First-principles data

Q: What does r²SCAN+rVV10 give for CsInAl2Cl8 (R-3)?
A: The modulus of the indium nuclear quadrupole coupling e²Qq/h is 5.15 MHz, the highest NQR transition frequency for In is 0.859 MHz, the EFG tensor eigenvalue Vzz for Al is -0.148 ×10²¹ V/m², the EFG asymmetry (Al) is 0.00, the modulus of the aluminum nuclear quadrupole coupling e²Qq/h is 0.526 MHz and the highest NQR transition frequency for Al is 0.158 MHz.

Q: What does r²SCAN give for CaPdIn (Pnma)?
A: The modulus of the indium nuclear quadrupole coupling e²Qq/h is 156 MHz and the highest NQR transition frequency for In is 26.0 MHz.

Q: What does r²SCAN give for ZnGe(PO4)2 (C2/m)?
A: The modulus of the germanium nuclear quadrupole coupling e²Qq/h is 28.6 MHz, the highest NQR transition frequency for Ge is 4.74 MHz, the EFG tensor eigenvalue Vzz for P is -2.69 ×10²¹ V/m² and the EFG asymmetry (P) is 0.11.

Task: estimate the r²SCAN+rVV10 result for YbOCl (R-3m).
Answer: modulus of the chlorine nuclear quadrupole coupling e²Qq/h 4.02 MHz and highest NQR transition frequency for Cl 2.01 MHz

Q: What does r²SCAN+U give for RbPuO(AsO4) (C2/c)?
A: The modulus of the arsenic nuclear quadrupole coupling e²Qq/h is 8.19 MHz and the highest NQR transition frequency for As is 4.49 MHz.

Task: estimate the r²SCAN result for Sr5GaGe2 (I4/mcm).
Answer: modulus of the germanium nuclear quadrupole coupling e²Qq/h 48.7 MHz and highest NQR transition frequency for Ge 7.95 MHz

Q: What does r²SCAN give for KAc2AlO5 (I4/mcm)?
A: The modulus of the aluminum nuclear quadrupole coupling e²Qq/h is 7.61 MHz, the highest NQR transition frequency for Al is 2.28 MHz, the EFG tensor eigenvalue Vzz for Ac is 25.1 ×10²¹ V/m² and the EFG asymmetry (Ac) is 0.28.

Q: What does r²SCAN give for Y3RhPtIn3Ge (P-6)?
A: The modulus of the indium nuclear quadrupole coupling e²Qq/h is 225 MHz, the highest NQR transition frequency for In is 37.5 MHz, the EFG tensor eigenvalue Vzz for Ge is -10.6 ×10²¹ V/m², the EFG asymmetry (Ge) is 0.00, the modulus of the germanium nuclear quadrupole coupling e²Qq/h is 50.1 MHz and the highest NQR transition frequency for Ge is 8.34 MHz.

Q: What does r²SCAN give for CrGe (P2_13)?
A: The modulus of the germanium nuclear quadrupole coupling e²Qq/h is 42.4 MHz and the highest NQR transition frequency for Ge is 6.95 MHz.

Q: What does r²SCAN+rVV10 give for TeSeBr (Cmcm)?
A: The modulus of the bromine nuclear quadrupole coupling e²Qq/h is 210 MHz and the highest NQR transition frequency for Br is 108 MHz.

Q: What does r²SCAN+U+rVV10 give for Cs2CuMnBr6 (P4/nmm)?
A: The modulus of the manganese nuclear quadrupole coupling e²Qq/h is 45.8 MHz and the highest NQR transition frequency for Mn is 13.7 MHz.

Q: What does r²SCAN give for LaTiP2 (R-3m)?
A: The modulus of the titanium nuclear quadrupole coupling e²Qq/h is 7.60 MHz, the highest NQR transition frequency for Ti is 1.63 MHz, the EFG tensor eigenvalue Vzz for P is -0.13 ×10²¹ V/m² and the EFG asymmetry (P) is 0.00.

Task: estimate the r²SCAN result for CaMg2Au4 (Immm).
Answer: modulus of the magnesium nuclear quadrupole coupling e²Qq/h 1.36 MHz and highest NQR transition frequency for Mg 0.393 MHz

Task: estimate the r²SCAN result for CaZrRh (P4/nmm).
Answer: modulus of the zirconium nuclear quadrupole coupling e²Qq/h 23.2 MHz, highest NQR transition frequency for Zr 6.97 MHz, EFG tensor eigenvalue Vzz for Rh -4.30 ×10²¹ V/m² and EFG asymmetry (Rh) 0.00

Q: What does r²SCAN give for VMoNi6 (Pmm2)?
A: The modulus of the molybdenum nuclear quadrupole coupling e²Qq/h is 1.50 MHz and the highest NQR transition frequency for Mo is 0.413 MHz.

Task: estimate the r²SCAN result for CaHf2N3 (P6_3/mmc).
Answer: modulus of the hafnium nuclear quadrupole coupling e²Qq/h 350 MHz and highest NQR transition frequency for Hf 74.9 MHz

Q: What does r²SCAN+rVV10 give for C28H28CoN2O12 (P-1)?
A: The modulus of the cobalt nuclear quadrupole coupling e²Qq/h is 112 MHz and the highest NQR transition frequency for Co is 23.9 MHz.

Task: estimate the r²SCAN result for LaNi4Zn2 (I4/mmm).
Answer: modulus of the nickel nuclear quadrupole coupling e²Qq/h 15.7 MHz, highest NQR transition frequency for Ni 7.90 MHz, EFG tensor eigenvalue Vzz for Zn -0.17 ×10²¹ V/m², EFG asymmetry (Zn) 0.00, modulus of the zinc nuclear quadrupole coupling e²Qq/h 0.504 MHz and highest NQR transition frequency for Zn 0.151 MHz

Q: What does r²SCAN+rVV10 give for LiIn2GeBr5 (Cmc2_1)?
A: The modulus of the germanium nuclear quadrupole coupling e²Qq/h is 15.2 MHz and the highest NQR transition frequency for Ge is 2.51 MHz.

Task: estimate the r²SCAN result for InGaSn3 (P21/m).
Answer: modulus of the gallium nuclear quadrupole coupling e²Qq/h 9.02 MHz and highest NQR transition frequency for Ga 4.93 MHz

Q: What does r²SCAN give for ScZrAg6 (C2/m)?
A: The modulus of the zirconium nuclear quadrupole coupling e²Qq/h is 23.5 MHz and the highest NQR transition frequency for Zr is 7.05 MHz.

Task: estimate the r²SCAN result for La3Ga5O12 (Ia-3d).
Answer: modulus of the oxygen nuclear quadrupole coupling e²Qq/h 4.60 MHz and highest NQR transition frequency for O 1.31 MHz

Task: estimate the r²SCAN result for CaSc3(BO3)4 (R32).
Answer: modulus of the scandium nuclear quadrupole coupling e²Qq/h 10.3 MHz and highest NQR transition frequency for Sc 2.15 MHz

Q: What does r²SCAN+U give for Sr2NdCu2NbO8 (I4/mcm)?
A: The modulus of the copper nuclear quadrupole coupling e²Qq/h is 66.4 MHz, the highest NQR transition frequency for Cu is 33.2 MHz, the EFG tensor eigenvalue Vzz for Nb is -11.3 ×10²¹ V/m², the EFG asymmetry (Nb) is 0.00, the modulus of the niobium nuclear quadrupole coupling e²Qq/h is 87.2 MHz and the highest NQR transition frequency for Nb is 14.5 MHz.